Computed values

Calculations on a Sc_i center in c-silicon (charge 0, spin 3/2, about Td symmetry, nucleus: Si with 4 Si at 2.32 to 2.45 Å and 1 Sc at 2.51 Å, 2.51 Å from the atom with the most spin, mean of 4 alike) with HSE06 (remark: the ground state is unsure; sensitive to the k-mesh) yield a N↑ − N↓ in the atom's Voronoi cell of 0.061 electrons, a l = 0 projected spin population in the atom's PAW sphere of 0.006 electrons, a Np↑ − Np↓ in the atom's PAW sphere of -0.005 electrons and a d-orbital spin population in the atom's PAW sphere of 0.012 electrons.